Simulation summary

YNbSe4 (P2/m, #10), two-dimensional crystal, 1 layer by optB88-vdW → work function 6.0 eV
Co (Fm-3m, #225), (110) slab, 4.9 Å film by DFT (LDA) → work function 3.8 eV [measured: Co (fcc, Fm-3m): work function 5 eV]
Bi3Se4 (R-3m, #166), two-dimensional crystal, 1 layer by PBE+D3 → work function 4.8 eV
rock-salt CdO, (110) slab, 5.0 Å film by DFT-PBEsol → work function 4.9 eV
In2AlP3 (P-3m1, #164), (10-10) slab, 6.5 Å film by DFT-PBEsol → work function 4.3 eV
Ni3Te2 (P21/m), (010) surface, 5.7 Å film by DFT (LDA) → work function 4.7 eV
TaNbAsP (Imm2, #44), (100) slab, 8.4 Å film by DFT-PBEsol → work function 4.8 eV
TaRe (Cmmm), (100) surface, 9.4 Å film by r²SCAN+SOC → work function 4.0 eV
TiTaNb2C4 (P4mm), (110) surface, 4.4 Å film by DFT (r2SCAN) → work function 3.3 eV
Pb, (0001)-oriented film, about 15 Å thick, with Sn for the outermost Pb by DFT (r2SCAN) → work function 4.1 eV
Pt2GeSi (Pmc2_1, #26), (010) slab, 11.9 Å film by DFT-PBE → work function 4.6 eV
PtNi2Cu2Al5 (P3m1), (11-20) surface, 4.0 Å film by DFT-PBE → work function 4.3 eV
TiTaCN (R3m), (11-20) surface, 4.6 Å film by DFT (r2SCAN) → work function 3.8 eV
Ti3CN2 (C2/m, #12), (100) slab, 9.0 Å film by DFT (LDA) → work function 3.9 eV
HfZr2Ni3Al3 (Amm2, #38), (010) slab, 17.7 Å film by DFT-PBE → work function 3.7 eV
MgSc2Ga2 (P4/mbm, #127), (100) slab, 14.5 Å film by DFT-PBEsol → work function 3.6 eV
delafossite CuInO2 (R-3m, #166), (10-10) slab, 4.8 Å film by DFT-PBEsol → work function 5.4 eV
Pd2Ga (Pnma, #62), (001) slab, 15.6 Å film by DFT-PBEsol → work function 4.6 eV
TaNb3N4 (Imm2), (100) surface, 5.9 Å film by DFT-PBEsol → work function 3.9 eV
hexagonal close-packed Zn, (0001) slab, 4.9 Å film by MS2 → work function 4.5 eV [measured: work function 4.26 eV ((0001) face, photoelectric)]
MoReS4 (C2/m, #12), two-dimensional crystal, 2 layers by DFT (LDA) → work function 4.7 eV
CSi3 (P3m1, #156), (11-20) slab, 11.8 Å film by DFT (LDA) → work function 4.8 eV
ZrSiS (P4/nmm), (100) surface, 5.3 Å film by DFT (LDA) → work function 4.6 eV
B2 LaZn, (110) slab, 8.0 Å film by PBE+D4 → work function 3.1 eV